DFT results

Compound	System	Method	Remark	Average N-Ta bond length to the surface [angstrom]	Mean charge of a molecule's largest adsorbed fragment from Bader analysis [e]	Change in the cell's dipole moment from the uninhibited surface (positive if its positive end points outward) [e Å]
a-Ta2O5 with an OH site density of 4.7 sites/nm²	full inhibitor layer of aniline (bound by aniline + OH* → C6H6N* + H2O), 1.27 nm² cell, 3.9 molecules per nm²	r2SCAN+rVV10	one patch of a glass that a learned potential made; the full layer is unfavourable at 200 °C and 100 Pa; the slab has a lower form	2.10	-0.52	-0.12